First-principles data

formula, system, theory, remark, surface stress along the cell's 5.04 Å edge (positive if tensile) [N/m], surface stress perpendicular to the cell's 5.04 Å edge (positive if tensile) [N/m], magnitude of the shear surface stress along the cell's 5.04 Å edge [N/m]
"free-standing HfO2 slab (parent phase: polar orthorhombic Pca21, orientation: (010), cation layers: 6)", "polar c axis, coverage of 2 NH3 per 26 Å² on each face", r²SCAN+rVV10, not checked against measurements, -0.62, -1.17, 0.00